Simulation summary

We ran a collision-limit estimate on CCSD(T)//PBE0-D3(BJ) on the gas-phase reaction Ni(CO)3(CNMe) → Ni(CO)3 + CNMe (CNMe: methyl isocyanide) (remark: not checked against measurements) and found that its upper bound on log10(k∞/s⁻¹) at 200 °C is 1.7, its upper bound on log10(k∞/s⁻¹) at 300 °C is 4.4 and its upper bound on log10(k∞/s⁻¹) at 400 °C is 6.3. When the reaction O-H* + HfCpCl3 → O-HfCl3* + CpH (HfCpCl3 = trichloro(cyclopentadienyl)hafnium) at a full inhibitor layer of acetic acid (bound by AcOH + OH* → C2H3O2* + H2O; 3.4 per nm²), less one molecule per cell, on amorphous SiO2 with 4.1×10¹⁴ OH/cm² (1.45 nm² cell, gas at 10 Pa) is calculated with transition-state theory on r²SCAN+rVV10 (remark: not checked against measurements; one patch of a glass that a learned potential made; the slab has a lower form; with estimated vibrations), the log10 of the net rate per site in s⁻¹ at 150 °C, ignoring competing reactions is -7.3, the log10 of the net rate per site in s⁻¹ at 250 °C, ignoring competing reactions is -6.4 and the log10 of the net rate per site in s⁻¹ at 350 °C, ignoring competing reactions is -5.7. We ran r²SCAN with a full core hole on an O atom (neighbours Ga at 1.84 Å (which has 4 O), Ga at 1.87 Å (4 O), In at 2.18 Å (6 O)) in underdense amorphous InGaZnO4 of density 5.53 g/cm³ (defect-free, quenched sample 4, 1 eV broadening, energy scale calibrated to ZnO's measured peak) (remark: such values missed their lab check; a learned potential made the glass) and found that its leading-edge position of the O K-edge XAS at σ_abs = 0.25 Mb is 532.56 eV, its spectral centroid Ec of the oxygen K-edge absorption in the range 528 to 548 eV is 538.58 eV, its location of the 1st of 3 maxima in the O K-edge absorption cross-section is 534.2 eV, its O K-edge absorption peak energy (2nd of 3 peaks) is 536.8 eV and its oxygen K-edge NEXAFS peak position (3rd peak out of 3) is 545.7 eV. We ran r2SCAN meta-GGA on a Zn atom (bonded to 4 O; 3.08 Å from the defect) at interstitial H (charge -1; as a hydroxyl; nearest metals Zn at 2.4 Å, In at 2.6 Å, In at 2.8 Å, In at 2.9 Å and In at 3.1 Å) in amorphous In-Ga-Zn oxide (In:Ga:Zn = 5:1:6) (remark: not checked against measurements; a learned potential made the glass; metals trap two of the electrons, and in HSE06 such forms are almost never as stable as charge +1; includes a lasting rearrangement of the glass; without the cell's charged background, about 0.2 eV higher per unit of positive charge; with the core hole its sign may differ) and found that its initial-state Zn 1s binding energy relative to the average for zinc in the defect-free film is -0.06 eV and its initial-state Zn 1s core-level shift (CLS) from the same atom's binding energy in the pristine structure is -0.06 eV. We ran RPBE on rescaled rev-vdW-DF2 geometries on the Cu(110) slab with a single Si-for-Cu substitution at 3.7 Å depth (remark: the same calculation in rev-vdW-DF2 missed its lab check on pure metals) and found that its Si_Cu defect formation energy with chemical potentials from solid Si and solid Cu is -0.19 eV. We ran DFT (PBEsol) on a (111)-oriented SrTiO3/LaAlO3 perovskite superlattice (3 and 1 cation planes in turn, stress-free) (remark: not checked against measurements) and found that its energy with respect to 0.75 SrTiO3 + 0.25 LaAlO3 in their perovskite phases is 19.3 meV per formula unit. When Ti adsorbed on free-standing monolayer 1T-HfS2 is calculated with HSE06 hybrid DFT (remark: such values missed their lab check), the (+1/+2) defect level above the top of the valence band is 1.10 eV, the (+1/+2) defect level below the bottom of the conduction band is 1.08 eV, the vacuum-aligned ε(+2/+1) is -5.96 eV, the (0/+1) defect level above the top of the valence band is 1.76 eV, the donor ionization energy (0/+1) is 0.42 eV and the vacuum-aligned ε(+1/0) is -5.29 eV. We ran r2SCAN meta-GGA on cleavage fracture on a (111) plane decorated with Pb_Si substitutional defects in Si [Fd-3m, cubic] (1.95 Pb per nm² or 1 per 4 primitive cells of the plane, neutral cell, cut between atomic planes 2.36 Å apart) (remark: on a k-mesh that may miss the band edges) and found that its theoretical band gap at a rigid opening of 2.2 Å is 0.00 eV. When the reaction CH3OH* → CH3* + OH* on Ru(0001) precovered with 1.9 (EtCp) per nm² (1.59 nm² cell) is calculated with rev-vdW-DF2 (remark: not checked against measurements), the energy of reaction with all species adsorbed separately is -0.82 eV. We ran RPBE//rev-vdW-DF2 on the reaction AlH3F* → AlH3* + F* on Al-terminated RuAl(100) and found that its ETS − EIS, with the adsorbed reactant as initial state is 0.79 eV. When the aqueous Sn(OH)3-OSn(OH)3 + F⁻ reaction (Sn–O cleavage, SnO2 cluster model) (1 further explicit water, etchant at 1 mol/L, a path on which the metal first binds the new group) is calculated with LC-ωPBE-D3(BJ)/SMD//B3LYP-D4 (remark: this method missed its lab check; the change with temperature is unreliable; the metal has fewer neighbors than in many solids, so may react far more easily than its film; the metal may hold too few waters; with so few waters the separated reactants lie too high, so the etchant seems too reactive; ωB97M-V's barriers on metals are below measured ones; forms with a further bridge, which can be much lower, were left out), the log10 of the Eyring rate constant per bond (s⁻¹) at 80 °C and 1 M etchant is 2.4. When H2 adsorbed on β-Si3N4(0001) with 6.0 OH and 6.0 NH per nm², carrying the product of O-H* + MoF6 → O-MoF5* + HF (1.50 nm² cell) is calculated with transition-state theory on HSE06-D3(BJ)//r²SCAN+rVV10 (remark: not checked against measurements; the slab has a lower form), the log10 k_des (k_des in s⁻¹) for desorption of the intact molecule at 250 °C is 12.9, the log10 k_des (k_des in s⁻¹) for desorption of the intact molecule at 350 °C is 12.9 and the log10 k_des (k_des in s⁻¹) for desorption of the intact molecule at 450 °C is 12.8. We ran r2SCAN meta-GGA on O_i in a-In-Ga-Zn-O (In:Ga:Zn = 1:2:1) (charge -2, as an oxide ion, with O bonded to Ga at 1.86 Å, Ga at 1.89 Å, Ga at 1.92 Å, Zn at 2.33 Å) (remark: a learned potential made the glass) and found that its maximum harmonic wavenumber ν̃_max of the defect atoms, host held fixed is 693 cm-1 and its Bader charge q_Bader of that O is -1.34 e. We ran DFT (PBEsol) on wurtzite AlN with 8.33% B and 8.33% La on the cation sublattice (stress-free, one quasi-random Al40B4La4N48 cell, single domain) (remark: not checked against measurements) and found that its piezoelectric tensor element e33 is 1.75 C m⁻², its piezoelectric tensor element e31 is -0.52 C m⁻², its piezoelectric tensor element e15 is -0.49 C m⁻² and its e31,f is -1.18 C m⁻². We ran r2SCAN meta-GGA on a pair made of Ta substituting for Hf and C substituting for O in ferroelectric orthorhombic HfO2 (charge -1, at a 4-fold site of O, C1 symmetry, local vibrational mode: the only one, mainly a stretch of Ta-C) (remark: its lab check passed, but had no case like this) and found that its wave number within the harmonic approximation is 945 cm-1 and its harmonic vibrational wavenumber after ¹²C → ¹³C isotopic substitution of the defect's C is 913 cm-1. When Pt(CH3)2(CO)2* → Pt(CH3)2(CO)* + CO* over the Si-terminated (011) facet of PtSi (b < a < c) is calculated with harmonic transition-state theory on rev-vdW-DF2 (remark: this method missed its lab check on barriers; it probably has a faster way to split), the log10 of the forward rate coefficient in s⁻¹ at 200 °C is 7.6, the log10 of the forward rate coefficient in s⁻¹ at 300 °C is 8.5, the log10 of the forward rate coefficient in s⁻¹ at 400 °C is 9.2, the log10 kb (s⁻¹ per site, unit coverages) at 300 °C is 7.6 and the common logarithm of the reaction probability per molecule striking the surface from the gas at 300 °C is 0.0.